Experiment gives TiNiSn (F-43m) a thermal conductivity of 9 W/(m K) (half-Heusler, 298 K, total, approximate). When half-Heusler titanium nickel tin is calculated with Boltzmann equation in r2SCAN, the directionally averaged lattice thermal conductivity κL at 300 K from the r2SCAN phonon BTE is 17.70 W/m·K, the lowest directional κL at 300 K (r2SCAN, phonon BTE) is 17.70 W/m·K, the max/min LTC anisotropy at 300 K (DFT-r2SCAN + BTE) is 1.00, the average relative linewidth ⟨Γ/ω⟩ at 300 K from the r2SCAN phonon Boltzmann equation is 0.57 % and the fraction of the phonon thermal conductivity carried by interband tunneling at 300 K (r2SCAN BTE) is 0.48 %.

We ran Boltzmann equation in r2SCAN+rVV10 on ZnBeSe₂ in I-42d, No. 122 (temperature: 300, grain: 20) and found that its directionally averaged lattice thermal conductivity κL at 300 K from the r2SCAN phonon BTE is 18.56 W/m·K, its lowest directional κL at 300 K (r2SCAN, phonon BTE) is 18.18 W/m·K, its max/min LTC anisotropy at 300 K (DFT-r2SCAN + BTE) is 1.03, its average relative linewidth ⟨Γ/ω⟩ at 300 K from the r2SCAN phonon Boltzmann equation is 0.50 %, its fraction of the phonon thermal conductivity carried by interband tunneling at 300 K (r2SCAN BTE) is 1.00 % and its mean phonon thermal conductivity κph at 300 K and 20 nm grain size calculated using r2SCAN with van der Waals corrections is 3.6 W/m·K.

When RbTlCdSe₃ in Cc, No. 9 (temperature: 300) is calculated with Boltzmann equation in r2SCAN+rVV10, the directionally averaged lattice thermal conductivity κL at 300 K from the r2SCAN phonon BTE is 0.36 W/m·K, the lowest directional κL at 300 K (r2SCAN, phonon BTE) is 0.24 W/m·K, the max/min LTC anisotropy at 300 K (DFT-r2SCAN + BTE) is 1.76, the average frequency-normalised phonon broadening at 300 K from r2SCAN including dispersion interactions is 4.7 % and the relative coherence contribution to the lattice thermal conductivity at 300 K (dispersion-corrected r2SCAN) is 49 %.

When NaCu₃TiSe₄ in P-43m, No. 215 (temperature: 300) is calculated with Boltzmann equation in r2SCAN, the directionally averaged lattice thermal conductivity κL at 300 K from the r2SCAN phonon BTE is 1.60 W/m·K, the lowest directional κL at 300 K (r2SCAN, phonon BTE) is 1.60 W/m·K, the max/min LTC anisotropy at 300 K (DFT-r2SCAN + BTE) is 1.00, the average relative linewidth ⟨Γ/ω⟩ at 300 K from the r2SCAN phonon Boltzmann equation is 3.82 % and the fraction of the phonon thermal conductivity carried by interband tunneling at 300 K (r2SCAN BTE) is 9.01 %.

When LiCu₃Ge₂O₆ in C2/m, No. 12 (temperature: 300) is calculated with Boltzmann equation in r2SCAN, the directionally averaged lattice thermal conductivity κL at 300 K from the r2SCAN phonon BTE is 21.59 W/m·K, the lowest directional κL at 300 K (r2SCAN) is 13.55 W/m·K, the κL,max/κL,min (r2SCAN, 300 K) is 2.8, the mean fractional phonon linewidth ⟨Γ/ω⟩ at T = 300 K from r²SCAN is 1.5 % and the fraction of the phonon thermal conductivity carried by interband tunneling at 300 K (r2SCAN BTE) is 1.00 %.

We ran Boltzmann equation in r2SCAN+rVV10 on K₅SnP₃ in P2₁/c, No. 14 (temperature: 300) and found that its directionally averaged lattice thermal conductivity κL at 300 K from the r2SCAN phonon BTE is 0.64 W/m·K, its lowest directional κL at 300 K (r2SCAN, phonon BTE) is 0.54 W/m·K, its max/min LTC anisotropy at 300 K (DFT-r2SCAN + BTE) is 1.38, its average frequency-normalised phonon broadening at 300 K from r2SCAN including dispersion interactions is 4.2 % and its relative coherence contribution to the lattice thermal conductivity at 300 K (dispersion-corrected r2SCAN) is 40 %.

We ran Boltzmann equation in r2SCAN+rVV10 on 2H-tungsten telluride in P6₃/mmc, No. 194 (temperature: 300) and found that its directionally averaged lattice thermal conductivity κL at 300 K from the r2SCAN phonon BTE is 18.21 W/m·K, its lowest directional κL at 300 K (r2SCAN, phonon BTE) is 2.33 W/m·K, its max/min LTC anisotropy at 300 K (DFT-r2SCAN + BTE) is 11.21, its average relative linewidth ⟨Γ/ω⟩ at 300 K from the r2SCAN phonon Boltzmann equation is 0.33 % and its fraction of the phonon thermal conductivity carried by interband tunneling at 300 K (r2SCAN BTE) is 0.15 %.

We ran Boltzmann equation in r2SCAN+rVV10 on TlBiTe2 in R3m (temperature: 300) and found that its directionally averaged lattice thermal conductivity κL at 300 K from the r2SCAN phonon BTE is 0.74 W/m·K, its lowest directional κL at 300 K (r2SCAN, phonon BTE) is 0.65 W/m·K, its max/min LTC anisotropy at 300 K (DFT-r2SCAN + BTE) is 1.21, its average relative linewidth ⟨Γ/ω⟩ at 300 K from the r2SCAN phonon Boltzmann equation is 4.05 % and its fraction of the phonon thermal conductivity carried by interband tunneling at 300 K (r2SCAN BTE) is 11.76 %.